First-principles data

According to PBEsol, Rb2AgAuTe2 in P-6m2, hexagonal has an elastic constant C44 of 11.34 GPa, a Poisson's ratio (Hill average) of 0.275, a longitudinal speed of sound in a polycrystal of 2.860 km/s, a transverse speed of sound in a polycrystal of 1.593 km/s and an elastic Debye temperature of 164.6 K.